{"formula": "Cu", "sg": "Fm-3m", "case": "cleavage through a sheet of S on Cu sites in the (111) plane, 9.04 S per nm² or 1 per 2 primitive cells of the plane, neutral cell, cut between atomic planes 2.06 Å apart", "xc": "r2SCAN", "cohesive stress at a rigid separation of 2.2 Å [GPa]": 1.64}
{"formula": "MoSe2", "sg": "P6_3/mmc", "case": "cleavage along the (0001) plane, 2H, Se/Se termination, interplanar spacing 3.24 Å at the cut", "xc": "r²SCAN+rVV10", "cohesive stress at a rigid separation of 1.05 Å [GPa]": 1.52, "cohesive stress at a rigid separation of 1.4 Å [GPa]": 1.24, "cohesive stress at a rigid separation of 1.9 Å [GPa]": 0.87, "cohesive stress at a rigid separation of 2.6 Å [GPa]": 0.51, "cohesive stress at a rigid separation of 3.6 Å [GPa]": 0.26}
{"formula": "SiC", "sg": "P6_3mc", "case": "cleavage along the (0001) plane, w-structure, fracture between planes separated by 1.90 Å, exposing Si on one side and C on the opposite side", "xc": "r2SCAN", "cohesive stress at a rigid separation of 0.15 Å [GPa]": 35.0, "cohesive stress at a rigid separation of 0.3 Å [GPa]": 51.2, "cohesive stress at a rigid separation of 0.45 Å [GPa]": 57.0, "cohesive stress at a rigid separation of 0.53 Å [GPa]": 57.6, "cohesive stress at a rigid separation of 0.6 Å [GPa]": 57.2, "cohesive stress at a rigid separation of 0.8 Å [GPa]": 53.3}
{"formula": "Ir", "sg": "Fm-3m", "case": "cleavage through a sheet of As on Ir sites in the (111) plane, 3.91 As per nm² or 1 per 4 primitive cells of the plane, neutral cell, cut between atomic planes 2.22 Å apart", "xc": "r2SCAN", "cohesive stress at a rigid separation of 0.25 Å [GPa]": 29.2, "cohesive stress at a rigid separation of 0.45 Å [GPa]": 33.5, "cohesive stress at a rigid separation of 0.65 Å [GPa]": 30.7, "cohesive stress at a rigid separation of 0.9 Å [GPa]": 24.4, "cohesive stress at a rigid separation of 1.4 Å [GPa]": 12.7, "cohesive stress at a rigid separation of 2.2 Å [GPa]": 3.82}
{"formula": "CoSi2", "sg": "Fm-3m", "case": "cleavage along a (111) plane doped with F at Si sites, fluorite prototype, 2.05 F/nm² or 1 per 4 primitive cells in the plane, uncharged cell, cleavage between planes with d = 1.53 Å, Si outermost on both fracture surfaces", "xc": "r2SCAN", "cohesive stress at a rigid separation of 0.25 Å [GPa]": 22.3, "cohesive stress at a rigid separation of 0.45 Å [GPa]": 25.6, "cohesive stress at a rigid separation of 0.65 Å [GPa]": 22.8, "cohesive stress at a rigid separation of 0.9 Å [GPa]": 17.0, "cohesive stress at a rigid separation of 1.4 Å [GPa]": 7.50, "cohesive stress at a rigid separation of 2.2 Å [GPa]": 2.35}